Computed values

O vacancy with 2 added H atoms near the amorphous Al2O3/amorphous SiO2 interface, z = 2.6 Å into amorphous Al2O3, with z = 0 at interface 1; HISS (remark: one site in one model; the passivant doesn't stay bonded at the defect; includes a wider rearrangement of the stack; an unsure charge correction; the same calculation in HSE06 missed its lab check); ε(+4/+2) − E_VBM, a-Al2O3: 2.48 eV
an As vacancy near the interface of Al2O3 on As-terminated GaAs(001), 6.5 Å into the GaAs from interface 1, the upper As-terminated (001) face of GaAs against Al2O3, at a site bonded to 4 Ga; DFT-HSE06 (remark: one site in one model; a metastable level; this method missed its lab check); ε(+1/0) − E_VBM, a-Al2O3: 4.69 eV; trap level (+1/0) below EC of a-Al2O3: 0.74 eV
nitrogen on the oxygen site near the interface of a-Al2O3 on a-In3GaZn2O8, z = 6.9 Å into a-In3GaZn2O8 (z = 0 at interface 1), bonding neighbors: 1 Ga, 1 In, 2 Zn; DFT-HSE06 (remark: one site in one model; a metastable level; the glass itself may hold the carrier; includes a wider rearrangement of the stack; not converged with the cell's size; this method missed its lab check); ε(+2/+1) − E_VBM, a-Al2O3: 1.82 eV; trap level (+2/+1) below EC of a-Al2O3: 3.62 eV; ε(+1/0) − E_VBM, a-In3GaZn2O8: 2.16 eV; trap level (+1/0) below EC of a-In3GaZn2O8: 0.10 eV; ε(+1/0) − E_VBM, a-Al2O3: 2.04 eV; trap level (+1/0) below EC of a-Al2O3: 3.40 eV
a Ga vacancy near the interface of Al2O3 on In0.5Ga0.5As(110), 9.1 Å into the In0.5Ga0.5As from interface 2, the lower (110) face of In0.5Ga0.5As against Al2O3, at a site bonded to 4 As; DFT-HSE06 (remark: one site in one model; a metastable level; this method missed its lab check); ε(-2/-3) − E_VBM, a-Al2O3: 3.75 eV; trap level (-2/-3) below EC of a-Al2O3: 1.69 eV
phosphorus vacancy near the interface of Al2O3 with the In-terminated (001) surface of InP, 4.9 Å into the InP from interface 2, the lower cation-terminated (001) face of InP against Al2O3, at a site bonded to 4 In; DFT-HSE06 (remark: one site in one model; a metastable level; this method missed its lab check); ε(+2/+1) − E_VBM, a-Al2O3: 1.39 eV; trap level (+2/+1) below EC of a-Al2O3: 4.05 eV; Fermi level position above the InP VBM where the stable charge state changes between +1 and 0: 1.14 eV; trap depth below the InP conduction band edge, +1/0 transition: 0.18 eV; ε(+1/0) − E_VBM, a-Al2O3: 2.40 eV; trap level (+1/0) below EC of a-Al2O3: 3.03 eV